Task: estimate the ωB97X-D3(BJ) result for gaseous Fe(CO)2(NO)2⁻ (doublet, anion of: dicarbonyldinitrosyliron).
Answer: q_Hirshfeld(Fe) -0.02 e, q_Hirshfeld per CO ligand -0.15 e, Hirshfeld charge on each nitrosyl ligand -0.34 e, Hirshfeld Nα − Nβ for the Fe atom -1.69, spin population per CO ligand (Hirshfeld) 0.06 and Hirshfeld spin population on each nitrosyl ligand 1.28